DFT results

Compound	Symmetry	Theory	Net magnetic moment [μB/atom]
Ba3Ag2O5	Pbca	r2SCAN meta-GGA	0.00